| Formula | Space group | System | Method | Result |
|---|---|---|---|---|
| HfTiGa2 | P4/mmm | - | DFT-LDA | volume 16 Å³/atom |
| BaPbSO6 | P312 | on the lattice of RaPbSO6 | DFT-LDA | lowest optical phonon at the zone centre (negative if imaginary) 80.32 cm⁻¹ |
| CdZnPb2Bi4 | I-4 | - | PET-OMAD-S (machine-learned potential) | bulk modulus 35 GPa |
| WMoAl2 | Cmmm | - | PET-OMAD-S (machine-learned potential) | lowest optical phonon at the zone centre (negative if imaginary) -53.19 cm⁻¹ |